We ran DFT (r2SCAN) on Li2PuSbS4 [P2/m] and found that its sizes of spin moments (with spin-orbit coupling, Pu) is 4.52 μB. When RaEuHfSnO₆ [F-43m] is calculated with DFT (r2SCAN), the sizes of spin moments (with spin-orbit coupling, Eu) is 6.87 μB and the net spin moment (with spin-orbit coupling) is 6.98 μB per formula unit. We ran r2SCAN+rVV10 on GdHIF [R-3m] and found that its sizes of spin moments (with spin-orbit coupling, Gd) is 6.84 μB. We ran DFT (r2SCAN) on the Ce-Ni-Ir compound Ce₂NiIr [P2₁/m] and found that its sizes of spin moments (with spin-orbit coupling, Ce) is 0.23 μB and its net spin moment (with spin-orbit coupling) is 0.48 μB per formula unit.